DFT results

[r2SCAN meta-GGA] Ga2Al2N3P in R3m, +1% biaxial strain in the (0001) plane: strain perpendicular to the (0001) plane = -0.475 %
[MS-B86bl] Mg2TiPN4 in Fmm2: highest spin moment of any atom = 0.695 μ_B
[DFT (PBEsol)] Al4Pd3AgCa2 in P-4m2, tetragonal: formation energy from the elements = -0.64 eV/atom
[PET-OMat-S (machine-learned potential)] Pd9CoMn2 in P4/mmm, tetragonal: incompressibility = 145 GPa
[DFT-LDA] Mo2S3Te, atomically thin sheet (remark: doubtful): E_vac − E_CBM = 4.74 eV
[DFT-LDA] Hf2Ti2O7 in C2/m, monoclinic (remark: doubtful: it includes the strain energy of another functional's geometry): formation energy from the elements = -3.24 eV/atom
[DFT (PBEsol)] TiZrHfSiSe8 in I-4, tetragonal: volume per atom = 21.9 Å³ per atom
[PET-OMat-S (machine-learned potential)] YNiAl4Ga2 in R-3m: elastic constant C44 = 34.50 GPa, νH = 0.318, longitudinal acoustic velocity (polycrystalline average) = 5.182 km/s, speed of sound (shear waves, polycrystal) = 2.676 km/s, elastic Debye temperature θD = 335.1 K